DFT results

* intermetallic RuCo4Cu9 (P-6m2, hexagonal): MVS density of states within about 0.4 eV of the Fermi level 0.718 states/eV per atom, spin polarisation near the Fermi level -46.54 %, largest spin moment on one atom 1.931 μB
* rubidium chromium vanadium chloride (RbCrVCl6) (P312, trigonal): HSE12s largest spin moment on one atom 2.957 μB
* zirconium tantalum carbide (Zr4Ta2C5) (C2/m, monoclinic), (110) surface plane, film thickness 9.3 Å: LDA density of states within about 0.2 eV of the Fermi level 0.494 states/eV per atom
* gold indium telluride (AuInTe2) (I-42m, tetragonal), (001) surface plane, film thickness 20.7 Å: HSEsol (remark: doubtful: the cell may not be fully relaxed) ionization energy 6.05 eV
* calcium hafnium zirconium nitride (Ca3HfZr2N6) (C2/m, monoclinic), Ge-on-N substitution (next to 3 Ca, 2 Hf and 1 Zr), site fraction 1/18: mBEEF (remark: doubtful: it includes the strain energy of another functional's geometry) substitution energy 6.36 eV
* In5N2As2Sb (010) (Cm, monoclinic), film thickness 8.0 Å: HSE theoretical smallest direct gap 1.155 eV
* KGaPo2 (I4/mcm, tetragonal), Pb-on-Ga substitution, site fraction 1/8: r²SCAN substitution energy 0.50 eV
* palladium nickel fluoride (Pd2NiF8) (C2/m, monoclinic): WC (remark: not the ground state; doubtful) net moment 0.20 μB/atom